{"compound": "akimotoite (magnesium metasilicate)", "space_group": "R-3", "system": "Fe substituting for Si, 7.14% Fe", "method": "r2SCAN+rVV10", "remark": "doubtful: the run may have ended in a false, metastable or unconverged electronic or spin state", "total magnetic moment per cell [Bohr magnetons]": 4, "largest atomic spin magnetic moment [Bohr magnetons]": 3.349}
{"compound": "RbCl3", "space_group": "P-1", "system": "Se substituting for Cl (site 2 of 3), 1 in 18", "method": "r²SCAN", "total magnetic moment per cell [Bohr magnetons]": 1, "largest atomic spin magnetic moment [Bohr magnetons]": 0.464}
{"compound": "tetragonal AlAs3Ga2", "space_group": "I-4m2", "system": "neutral vacant Ga site, 30-atom cell", "method": "r²SCAN", "remark": "doubtful: the moment doesn't fit the electron count, so bands are partly filled on this k-mesh", "total magnetic moment per cell [Bohr magnetons]": 2.779, "largest atomic spin magnetic moment [Bohr magnetons]": 0.252}
{"compound": "rhombohedral Ir2K3O6", "space_group": "R-3", "system": "Ba substituting for K, 1 in 12", "method": "GGA-PBEsol", "total magnetic moment per cell [Bohr magnetons]": 1, "largest atomic spin magnetic moment [Bohr magnetons]": 0.259}
{"compound": "monoclinic magnesium pyrovanadate", "space_group": "C2/m", "system": "P substituting for O (4-fold site), 1 in 21", "method": "mBJ", "total magnetic moment per cell [Bohr magnetons]": 1, "largest atomic spin magnetic moment [Bohr magnetons]": 0.401}
{"compound": "monoclinic CsO8P2Ta", "space_group": "C2/m", "system": "Ge substituting for P, 1 in 6", "method": "r2SCAN+rVV10", "total magnetic moment per cell [Bohr magnetons]": 1, "largest atomic spin magnetic moment [Bohr magnetons]": 0.784}
{"compound": "tetragonal Hg4S2SeTe", "space_group": "I-42m", "system": "Bi substituting for Te, 1 in 4", "method": "r2SCAN+rVV10", "remark": "doubtful", "total magnetic moment per cell [Bohr magnetons]": 0.259, "largest atomic spin magnetic moment [Bohr magnetons]": 0.096}
{"compound": "monoclinic MnNiO6Sc2", "space_group": "P21/c", "system": "neutral vacant Mn site, 40-atom cell", "method": "GGA-PBEsol", "remark": "not the ground state", "total magnetic moment per cell [Bohr magnetons]": 12.93, "largest atomic spin magnetic moment [Bohr magnetons]": 2.609}